Si dangling bond (backed by two Si and one O) with Sb in place of the Si near the interface of SiO2 on Si0.75Ge0.25(001) strained to Si, Si0.75Ge0.25 side of interface 2, d = 0.8 Å by HISS (remark: one site in one model; shallow levels aren't counted) → stable charge state across the Si0.75Ge0.25 band gap 0.00 e